Within HSE, S_O in monoclinic ZrO2 [P21/c] (on the 4e site with 3 Zr + 1 O neighbours at a mean 2.21 Å) (remark: a further charge may be stable; a charge may not be stable) is found to have a lowest charge state that is stable of -2 e. Within DD-RSH-CAM, Rh_In in rhombohedral ZnInGaO4 [R3m] (remark: a further charge may be stable) is found to have a lowest charge state that is stable of 0.00 e. Ni_i in B3 AlSb was studied in HSE (remark: a lower state may be missing; a charge may not be stable; this method missed its lab check), where its lowest charge state that is stable equals -2 e. Mo on Al's site in alpha-AlF3 [R-3c] was studied in HSE, where its lowest charge state that is stable equals -1 e. As_i in α-Ga2O3 was studied in r2SCAN with HSE06 band edges (remark: a lower state may be missing), where its lowest charge state that is stable equals 0.00 e. Within r2SCAN with HSE06 band edges, S_O in m-HfO2 (on the 4e site with 3 Hf + 1 O neighbours at a mean 2.19 Å) (remark: a further charge may be stable; a charge may not be stable) is found to have a lowest charge state that is stable of -2 e. Co on Ba's site in tetragonal BaTiO3 [P4mm] was studied in DD-RSH-CAM (remark: the perfect host is probably unstable at 0 K; a further charge may be stable; this method missed its lab check), where its lowest charge state that is stable equals -1 e. C_Zn in sphalerite ZnTe was studied in r2SCAN+rVV10 with HSE06 band edges (remark: a further charge may be stable), where its lowest charge state that is stable equals -3 e. Within DD-RSH-CAM, Y_Al in B3 AlP is found to have a lowest charge state that is stable of 0.00 e. Mg_i in inverse spinel Zn2SnO4 [P4122] was studied in r2SCAN with HSE06 band edges (remark: a further charge may be stable; a lower state may be missing), where its lowest charge state that is stable equals 0.00 e. Within DD-RSH-CAM, Fe_W in 2H-WS2 (remark: a charge may not be stable; this method missed its lab check) is found to have a lowest charge state that is stable of -4 e. As_i in 2H-WSe2 was studied in r2SCAN+rVV10 with HSE06 band edges (remark: a lower state may be missing; a further charge may be stable), where its lowest charge state that is stable equals -1 e.